DFT (r2SCAN) run on tetragonal tungsten trioxide [P4/nmm] finished: mean Bader effective charge Q_B of W = 3.20 e, mean Bader effective charge Q_B of O = -1.07 e
r²SCAN+rVV10 run on Cl6MgPt [C2/m] finished: NN Pt–Cl separation = 2.32 Å, NN Mg–Cl separation = 2.45 Å
r²SCAN+rVV10 shifted to the HSE06 gap run on BrHKORb [P21/m] finished: long-wavelength refractive index = 1.58, electronic contribution to the dielectric constant = 2.49, index of refraction n for 589 nm light = 1.60, long-wavelength Δn = 0.009, Δn(589 nm) = 0.007, Abbe number V_d = 44
DFT (r2SCAN) run on Y2TiGaN [P4/mmm] finished: formation energy per atom = -1.08 eV atom⁻¹
r²SCAN+U run on BaCrO8P2 [P-3] finished: zz component of the Ba electric-field-gradient tensor in its principal axis system = 9.39 ×10²¹ V/m², EFG asymmetry (Ba) = 0.00, Ba NQCC (absolute value) = 53.6 MHz, highest ν_NQR(Ba) = 26.8 MHz, zz component of the Cr electric-field-gradient tensor in its principal axis system = 8.25 ×10²¹ V/m², EFG asymmetry (Cr) = 0.00
r²SCAN+U run on Cr4Si4O13 [P-1] finished: mean Bader effective charge Q_B of Cr = 1.72 e, mean Bader effective charge Q_B of Si = 3.32 e, mean Bader effective charge Q_B of O = -1.55 e
r²SCAN+U run on KFeInF6 [C2/c] finished: NN Fe–F separation = 2.07 Å, NN In–F separation = 2.08 Å, NN K–F separation = 2.67 Å
r²SCAN+rVV10 run on RbTlCu2I4 [I222] finished: mean Rb Bader volume = 27.7 Å3, mean Tl Bader volume = 33.0 Å3, mean Cu Bader volume = 19.4 Å3, mean I Bader volume = 46.8 Å3